Formula & Case & Functional & Remark & Energy of the activated complex relative to the reactant in the gas phase [eV] \\
\hline
dissociation of adsorbed CH₃CH₂OH into adsorbed CH₃CHOH and H on O-precovered Mo(110) (10.7 O atoms per nm²) & 1.12 nm² cell & RPBE//rev-vdW-DF2 & the layer has a lower arrangement that the search missed; any barrier to entering the layer is left out & 1.37 \\
the reaction SiCl4* → SiCl3* + Cl* on Si-terminated tetragonal MoSi2(112) precovered with 3.6 (Cp) per nm² & 1.65 nm² cell & RPBE//rev-vdW-DF2 & the barrier may be too high, as the path starts above the reactants' lowest state; the layer rearranges into a higher form than its reference, and a lower one may exist; the search may have missed a lower arrangement of the layer; the saddle is mainly another motion than the bond's breaking & 4.55 \\
reaction Ru(cymene)(tmm)* → Ru(cyclo[C(C(CH3)2)CHCHC(CH3)CHCH])(tmm)* + H* on Ru(0001) precovered with 7.5 CO per nm² & 1.59 nm² cell, cymene: p-cymene, tmm: trimethylenemethane & rev-vdW-DF2 & this method missed its lab check on clean surfaces' barriers; the barrier may be far too high, as the path may not begin at the reactant's lowest pose; any barrier to entering the layer is left out & -0.98 \\
N₂H₄* dissociation to NH₂NH* and H* on the Rh(111) surface with 1.9 preadsorbed EtCp ligands per nm² & 1.57 nm² cell & r²SCAN+rVV10//rev-vdW-DF2 & the same calculation in rev-vdW-DF2 missed its lab check on clean surfaces' barriers; any barrier to entering the layer is left out; the slab's lower magnetic state isn't used & -0.40 \\
reaction Ir(EtCp)(chd)* → Ir(cyclo[CH2CHCHCHCHCH])(EtCp)* + H* on Ir(111) precovered with 5.0 O per nm² & 1.61 nm² cell, chd: 1,3-cyclohexadiene & optB88-vdW//rev-vdW-DF2 & the same calculation in rev-vdW-DF2 missed its lab check on clean surfaces' barriers; any barrier to entering the layer is left out & -0.98 \\